First-principles data

tetragonal Ni₅InP (space group P4/mmm, No. 123) was studied in DFT (LDA), where its DOS within ~0.2 eV of E_F equals 0.226 states/eV per atom. Within DFT (LDA), β-NiZn (space group Pm3̄m, No. 221) is found to have a DOS within ~0.2 eV of E_F of 0.558 states/eV per atom and an average band velocity magnitude at E_F of 4.946 10⁵ m/s. Within SevenNet-l3i5 (machine-learned potential), tetragonal Pb₂ZrSnO₆ (space group P4/mmm, No. 123) is found to have a minimum optical phonon frequency ω_min at the Γ point (imaginary modes negative) of -117.5 1/cm. Within PET-OMAD-S (machine-learned potential), rhombohedral MgBe₄SSe₄ (space group R3m, No. 160) (+2% biaxial strain in the (10-10) plane) is found to have a strain energy of 6.468 meV per atom and an avg. in-plane stress (+ = tension) of 2.828 GPa. Within HSE12, hexagonal BaFe₄O₇ (space group P6₃/m, No. 176) (+2.25% uniaxial strain along [1-100], other dimensions held) (remark: not the ground state) is found to have a calculated electronic band gap of 3.35 eV. Within DFT-r2SCAN, cubic Cr₃Ge (space group Pm3̄n, No. 223) is found to have a power reflection coefficient at 589 nm of 67.21 %, a 589 nm refractive index of 4.354, a 193 nm refractive index of 1.665 and an absorption index k at 193 nm of 1.983. Within DFT-r2SCAN, cubic Cr₃Ni (space group Pm3̄n, No. 223) (+1% biaxial strain in the (001) plane) is found to have a power reflection coefficient at 589 nm of 71.19 %, a 589 nm refractive index of 3.407, an absorption index k at 589 nm of 5.279, a 193 nm refractive index of 0.853 and an absorption index k at 193 nm of 2.364. Within DFT-PBEsol, Cd2Si2Sb3P (space group C2) is found to have a hole effective mass (harmonic mean over directions) of 0.089 m0.